mBEEF run on SrCaTi2O6 (Imm2) (remark: doubtful: the cell and its end members may not have kept one structure) finished: ΔH_mix relative to CaTiO3 (Imma) and SrTiO3 (Imma) = 8.030 meV/atom